Simulation summary

## Co at the Σ5 (310)[001] symmetric tilt grain boundary of Ir (fcc), solute concentration per unit boundary area: 1.07 nm⁻²
PBEsol results
remark: the same calculation in r2SCAN missed its lab check; the solute's site lies off the boundary plane
segregation energy from its most stable site in bulk Ir (negative if bound) (most stable site): -0.14 eV

## lateral H diffusion within the coincidence-lattice interface of Ir(111) on Ti-terminated TiN(111), commensurate 16:13 interface supercell, rotated 13.9°, TiN strained 0.8%/0.8%
PBEsol results
remark: the same calculation in r2SCAN missed its lab check; an idealized interface
segregation energy from its most stable site in bulk Ir (negative if bound): -0.76 eV